Calculated properties

compound	method	superconducting temperature by isotropic Eliashberg theory in r2SCAN [K]
L10 PtHg	isotropic Eliashberg theory in r2SCAN	0.0